compound  space group  system  method  remark  result  lab value
(110)-oriented zincblende GaN surface  -  6.4 Å film  LAK  doubtful: it includes the strain energy of another functional's geometry  surface formation energy 1.9 J/m²  -
(11-20)-oriented Sr2N surface  R-3m  5.7 Å film  r2SCAN+D3(BJ)  -  surface formation energy 0.8 J/m²  -
InGaAs2  P3m1  -  LDA  -  volume per atom 25 Å^3/atom  -
(11-20)-oriented ordered Ga0.5Al0.5P surface  P3m1  3.9 Å film  PBEsol  doubtful: it includes the strain energy of another functional's geometry  surface formation energy 0.8 J/m²  -
AlNbO4  Pnc2  Nb_Al^0 center, 48-atom cell  PBE  -  total spin moment ms of the cell 2 Bohr magnetons; max. atomic spin moment ms 0.894 Bohr magnetons  -
Hg4SeS3  P-43m  -  revPBE  -  calculated band gap Eg 0.0 eV  -
(001)-oriented rocksalt YN surface  -  4.9 Å film  LDA  -  IP 3.3 eV  -
4H-GaSe  -  free-standing 2D crystal, 2 layers  PBE0@PBE  -  IP 6.2 eV  GaSe (phase not stated): ionisation energy 5.4 eV